Calculated properties

Crystal  Symmetry  Method  Result
SrRuIrSi2  I-4m2  r2SCAN meta-GGA  ρλ figure of merit along the worst transport axis 21.1 ×10⁻¹⁶ Ω m²
Y2Mg3Cu  P63/mmc  r2SCAN meta-GGA  imaginary part of the interband dielectric function at 3 eV 9.8; imaginary part of the interband dielectric function at 5 eV 4.9
Zr2Ta2Rh  I4/mmm  r2SCAN meta-GGA  ρλ figure of merit along the worst transport axis 20.7 ×10⁻¹⁶ Ω m²
Rb2CaSn2S4  C2/m  r2SCAN+rVV10  cell volume per atom 28.6 Å³/atom
Ru2Si  I4/mmm  r2SCAN meta-GGA  bulk modulus K 288 GPa
CrMnP  P-62m  r2SCAN meta-GGA  shortest Cr–P distance 2.34 angstrom; shortest Mn–P distance 2.52 angstrom
AgTa2F11  Ibam  r2SCAN meta-GGA  formation energy -3.15 eV/atom
Ca2LaRuO6  Pc  r2SCAN meta-GGA  elastic stiffness constant C46 5.9 GPa